crystal & space group & system & theory & remark & result \\
\hline
amorphous In-Zn oxide (In:Zn = 1:1) & - & In atom (bonded to 6 O; 3.83 Å from the defect) at an O vacancy (charge +2; the missing O was bonded to 1 In and 3 Zn; nearest metals Zn at 1.9 Å, In at 2.1 Å, Zn at 2.2 Å, Zn at 3.1 Å and Zn at 3.2 Å) & r2SCAN & such values missed their lab check, which had only other elements; a learned potential made the glass & ¹¹⁵In nuclear quadrupole coupling constant (C_Q) -115 MHz; asymmetry η$_{Q}$ of the quadrupole coupling tensor 0.86 \\
Al2O3 on Al0.25Ga0.75N(0001) & - & model's 3 Al atoms bonded to six O in the amorphous Al2O3 in a stack & PBEsol on HSE06 geometries & atoms' shifts narrowly missed their lab check; one small model of the interface; the glass has partly ordered; the frozen core made Al's shifts 12% off in test molecules; includes this model's interface dipole & site-averaged Al 2p XPS binding energy shift from the mean peak position inside the Al$_{0.25}$Ga$_{0.75}$N (initial-state approximation) 0.33 eV; minimum aluminum 2p binding energy shift excluding final-state effects, measured from the average line inside the Al$_{0.25}$Ga$_{0.75}$N 0.00 eV; top of the range of initial-state Al 2p core-level shifts referenced to the average line inside the Al$_{0.25}$Ga$_{0.75}$N 0.85 eV \\
2H-molybdenum disulfide & P6$_{3}$/mmc, #194 & boron-for-sulfur substitution (BS) & HSE06 & - & highest stable charge q 0.00 e; lowest stable net charge -1 e \\
HF-facilitated reaction of water with SiCl$_{3}$-Cl that breaks the Si–Cl bond in aqueous solution & - & 3 further explicit waters, etchant at 1 mol/L, associative path & ωB97M-V/SMD//B3LYP-D4 & this method missed its lab check & ΔG(separated reactants → reactant complex) at 25 °C 36.1 kJ/mol; ΔG‡(TS1) vs. separated reactants (Si–F formation + H transfer, 25 °C) 54.2 kJ/mol; free energy of intermediate 1 (adduct) at 25 °C with respect to the separated reactants -0.5 kJ/mol; Gibbs free energy of TS2 (Si–O bond formation) relative to the separated reactants at 25 °C 16.9 kJ/mol; Gibbs free energy change from the separated reactants to the second intermediate, an adduct, at 25 °C -4.7 kJ/mol; Gibbs energy ΔG at 25 °C of the third TS referenced to the separated reactants (Si–F bond rupture accompanied by 2 hydrogen transfers) 52.8 kJ/mol \\
monoclinic (P21/c) Hf0.5Zr0.5O2 with Al on 6.25% of the cation sites, Y on 6.25% of the cation sites and compensating vacancies on 3.12% of the O sites & - & stress-free, one quasi-random Hf14Zr14Al2Y2O62 cell & HSE06 & not checked against measurements & ε$_{∞}$ (mean) 4.22 \\
gas-phase reaction MoOCl$_{4}$ + HCOOH → MoO(HCOO)Cl$_{3}$ + HCl & - & - & transition-state theory with Eckart tunneling on PBE0-D3(BJ)//ωB97X-D3(BJ) & the same calculation in ωB97M-V missed its lab check on rates; overstated, as the saddle lies below the reactants & log10 k at 100 °C (high-pressure limit, k in cm³ molecule⁻¹ s⁻¹) -13.9; log10 k at 200 °C (high-pressure limit, k in cm³ molecule⁻¹ s⁻¹) -13.8; log10 k at 300 °C (high-pressure limit, k in cm³ molecule⁻¹ s⁻¹) -13.8; log10 k at 400 °C (high-pressure limit, k in cm³ molecule⁻¹ s⁻¹) -13.7 \\
N on Cl's site in free-standing monolayer ZrNCl (β) & - & - & HSE06 & such values missed their lab check & transition level (0/2-) above E$_{v}$ 2.14 eV; transition level (0/2-) below E$_{c}$ 0.75 eV; absolute (0/-2) transition level (vacuum level = 0) -5.29 eV \\
CdI$_{2}$ → CdI + I (gas phase) & - & - & r2SCAN-D4//ωB97X-D3(BJ) & not checked against measurements & D_0 2.84 eV \\
reaction AlCpCl2* → AlCl2* + (Cp)* on Al-terminated γ-TiAl(110) & - & - & harmonic transition-state theory on optB88-vdW//rev-vdW-DF2 & the same calculation in rev-vdW-DF2 missed its lab check on barriers & lg(k$_{fwd}$/s⁻¹) at 200 °C 8.9; lg(k$_{fwd}$/s⁻¹) at 300 °C 9.6; lg(k$_{fwd}$/s⁻¹) at 400 °C 10.1; lg(k$_{rev}$/s⁻¹) at 300 °C, site-normalised, unit coverages 10.0; log10 of the reactive sticking probability at 300 °C 0.0 \\
alpha-cristobalite SiO$_{2}$ (101) surface, single silanol coverage 4.9 /nm² & - & reaction O-Si(nPr)Cl2* + H → O-SiCl2* + C3H8 (ligand's removal by a hydrogen atom; following O-H* + Si(nPr)Cl3 → O-Si(nPr)Cl2* + HCl; the grafted Si is bonded to one O of the surface), 1.63 nm² cell & transition-state theory on ωB97M-V//r2SCAN+rVV10 & not checked against measurements & log10 r (r in s⁻¹ per free site), from the gas phase at 1 Torr and 100 °C -13.2; log10 r (r in s⁻¹ per free site), from the gas phase at 1 Torr and 200 °C -9.3; log10 r (r in s⁻¹ per free site), from the gas phase at 1 Torr and 300 °C -6.7; log10 r (r in s⁻¹ per free site), from the gas phase at 1 Torr and 400 °C -4.9 \\
isolated Zn atom on a suspended pristine 1H-MoS$_{2}$ monolayer & - & - & HSE06+rVV10 on r2SCAN+rVV10 geometries & the same calculation in r2SCAN+rVV10 missed its lab check & E$_{sheet}$ + E$_{free}$ atom − E$_{sheet}$+atom at the most stable site 0.21 eV; energy of the transition state for crossing the sheet, with the free atom as zero 4.79 eV \\
the gas-phase dissociation BCl2(OSiMe3) → BCl2 + OSiMe3 & - & - & ωB97M-V//ωB97X-D3(BJ) & not checked against measurements & D_0 6.57 eV \\